La3Ni7Ag2 (space group R-3m) / DFT-r2SCAN / electrons per atom (filled shells, La 5d) 2.5 / band centre from the Fermi level (filled shells, La 5d) -2.68 eV / electrons per atom (filled shells, La 4f) 0.2 / band centre from the Fermi level (filled shells, La 4f) -1.86 eV / electrons per atom (filled shells, Ni 3d) 8.9 / band centre from the Fermi level (filled shells, Ni 3d) -1.70 eV
Cu₂ZnGeTeS₃ (space group Cm) / r²SCAN shifted to the HSE06 gap / refractive index at long wavelengths 2.91 / electronic permittivity 8.46 / refractive index at 589 nm 3.21 / birefringence at long wavelengths 0.186 / birefringence at 589 nm 0.755 / onset of direct absorption at 1 per μm 1.27 eV
CrTa2O5N (space group C2/m) / r²SCAN+U / formation energy -2.61 eV/atom
Hf₅VRu₄ (space group P4/mmm) / DFT-r2SCAN / calculated band gap with spin-orbit coupling 0.00 eV
TiMo (space group Amm2) / DFT-r2SCAN / nearest neighbours (Ti–Mo) 2.66 Å / nearest neighbours (Mo–Mo) 2.72 Å / nearest neighbours (Ti–Ti) 2.75 Å
Rb₂Ac₂HfS₆ (space group C2/m) / r²SCAN+rVV10 / hole mass (at 2° from a) 2.7 m_e / hole mass (along b) 3.4 m_e / hole mass (at 2° from the normal to the ab plane) 9.5 m_e
TiPd₁₄Ag (space group P4/mmm) / DFT-r2SCAN / electrons per atom (filled shells, Ti 3d) 2.5 / band centre from the Fermi level (filled shells, Ti 3d) -2.64 eV / electrons per atom (filled shells, Pd 4d) 9.3 / band centre from the Fermi level (filled shells, Pd 4d) -2.55 eV / electrons per atom (filled shells, Ag 4d) 9.8 / band centre from the Fermi level (filled shells, Ag 4d) -4.37 eV
K₂HgSiS₄ (space group C2) / r²SCAN+rVV10 / formation energy -1.02 eV/atom